Computed values

crystal & case & functional & remark & quadrupole coupling C_Q of ⁶⁷Zn [MHz] \\
\hline
low-density amorphous structure of InGaZnO$_4$ at 5.24 grams per cubic centimetre & Zn atom (bonded to 4 O at 1.91 to 2.01 Å), defect-free, quenched sample 7 & LAK on r2SCAN geometries & such values missed their lab check; a learned potential made the glass & 29.1 \\